DFT results

* monoclinic RaCu2ThSe4 in C2/m: r2SCAN+rVV10 computed smallest direct band-gap energy Eg,dir 1.25 eV
* orthorhombic Ca4LaSbTe4 in Cmcm: DFT (r2SCAN) computed energy band gap 0.75 eV
* ThZrPt2Sn2 in R3m: DFT (r2SCAN) density ρ 11.01 g/cm³, cohesive energy of the solid 6.06 eV/atom
* tetragonal Yb6Ni3Al7O24 in I41/a: r2SCAN+U formation enthalpy -3.01 eV/atom
* rhombohedral Na8SnO6 in R-3: r2SCAN+rVV10 computed energy band gap 2.56 eV
* rhombohedral HBO in R-3c: DFT (PBE) density ρ 0.83 g/cm³, energy above the lowest-energy combination of other phases 69 meV/atom, cohesive energy of the solid 5.15 eV/atom
* monoclinic BrCl in P2: r2SCAN+rVV10 formation enthalpy 0.01 eV/atom
* orthorhombic LiMnSi2O6 in Cmce: r2SCAN+U formation enthalpy -2.71 eV/atom
* trigonal VTcCl6 in P-31c: r2SCAN+U+rVV10 magnetic moment per atom 0.00 Bohr magnetons per atom
* cubic TlCaCl3 in Pm-3m: DFT (r2SCAN) density ρ 3.83 g/cm³, energy above the lowest-energy combination of other phases 48 meV/atom, cohesive energy of the solid 3.71 eV/atom [measured: TlCaCl3 (phase not stated): density = 3.77 g/cm³]
* trigonal VPoCl6 in P-31m: r2SCAN+U energy above the lowest-energy combination of other phases 57 meV/atom
* Heusler Co2TiAl: DFT (PBE) volume 12.4 Å3/atom